First-principles data

r2SCAN+rVV10 shifted to the HSE06 gap gives monoclinic Rb$_2$MgHf$_2$Se$_6$ [C2/m] a calculated excess of the optical onset over the energy gap of 0.60 eV, a photon energy at which the direct absorption coefficient reaches 10 μm⁻¹ of 2.94 eV, a direct absorption coefficient at 589 nm of 0.00 per μm and a photovoltaic efficiency limit of a 0.5 μm film from direct optical transitions of 6.1 %.
r2SCAN+rVV10 shifted to the HSE06 gap predicts that Cu2CdGeTe4 [I-42m] has a calculated excess of the optical onset over the energy gap of 0.08 eV, a photon energy at which the direct absorption coefficient reaches 10 μm⁻¹ of 1.49 eV, a direct absorption coefficient at 589 nm of 31 per μm and a photovoltaic efficiency limit of a 0.5 μm film from direct optical transitions of 21.1 %.
r2SCAN shifted to the HSE06 gap predicts that orthorhombic Si (elemental silicon) [Cmcm] has a calculated excess of the optical onset over the energy gap of 0.37 eV, a photon energy at which the direct absorption coefficient reaches 10 μm⁻¹ of 2.85 eV, a direct absorption coefficient at 589 nm of 0.33 per μm and a photovoltaic efficiency limit of a 0.5 μm film from direct optical transitions of 15.7 %.
r2SCAN shifted to the HSE06 gap predicts that tetragonal K$_5$Nb(CN)$_8$ [I$\bar{4}$] has a calculated excess of the optical onset over the energy gap of 0.26 eV, a photon energy at which the direct absorption coefficient reaches 10 μm⁻¹ of 3.30 eV, a direct absorption coefficient at 589 nm of 0.00 per μm and a photovoltaic efficiency limit of a 0.5 μm film from direct optical transitions of 4.9 %.
r2SCAN+rVV10 shifted to the HSE06 gap predicts that orthorhombic Ba$_2$CdNpS$_5$ [Cmc2$_1$] has a calculated excess of the optical onset over the energy gap of 0.36 eV, a photon energy at which the direct absorption coefficient reaches 10 μm⁻¹ of 3.48 eV, a direct absorption coefficient at 589 nm of 0.00 per μm and a photovoltaic efficiency limit of a 0.5 μm film from direct optical transitions of 10.1 %.
r2SCAN shifted to the HSE06 gap gives rhombohedral Na$_3$Cr$_3$TiSe$_8$ [R$\bar{3}$m] a calculated excess of the optical onset over the energy gap of 0.13 eV, a photon energy at which the direct absorption coefficient reaches 10 μm⁻¹ of 1.32 eV, a direct absorption coefficient at 589 nm of 8.7 per μm and a photovoltaic efficiency limit of a 0.5 μm film from direct optical transitions of 28.3 %.
r2SCAN shifted to the HSE06 gap predicts that Ba3ZnOs2O9 [P63/mmc] has a calculated excess of the optical onset over the energy gap of 0.16 eV, a photon energy at which the direct absorption coefficient reaches 10 μm⁻¹ of 2.76 eV, a direct absorption coefficient at 589 nm of 0.00 per μm and a photovoltaic efficiency limit of a 0.5 μm film from direct optical transitions of 10.4 %.
r2SCAN+U shifted to the HSE06 gap predicts that monoclinic CaAg$_2$CrF$_8$ [P2/m] has a calculated excess of the optical onset over the energy gap of 0.16 eV, a photon energy at which the direct absorption coefficient reaches 10 μm⁻¹ of 0.84 eV, a direct absorption coefficient at 589 nm of 0.16 per μm and a photovoltaic efficiency limit of a 0.5 μm film from direct optical transitions of 14.0 %.